Calculated properties

| compound | system | functional | remark | mean effective coordination number CN_eff for cation plane 1 from the top surface and its counterpart from the bottom surface | mean effective coordination number CN_eff for cation plane 2 from the top surface and its counterpart from the bottom surface | mean effective coordination number CN_eff for cation plane 3 from the top surface and its counterpart from the bottom surface |
|---|---|---|---|---|---|---|
| vacuum-separated HfO2 (211) slab containing 5 cation planes and constructed from the antipolar orthorhombic structure (space group Pbca) | Miller indices referred to a 10.0 × 5.2 × 5.0 Å cell, under -3% biaxial strain, clean surfaces | r2SCAN+rVV10 | not checked against measurements | 5.8 | 6.8 | 6.8 |